Calculated properties

At the TPSS level, Ruddlesden-Popper Sr3Mo2O7 (I4/mmm) (remark: doubtful: it includes the strain energy of another functional's geometry) shows a formation enthalpy of -2.49 eV per atom.